ZrTi2Ni2Si3 (space group Pm, No. 6) by DFT (PBEsol) → mean distance from the Zr site to its 13 nearest neighbours 2.893 Å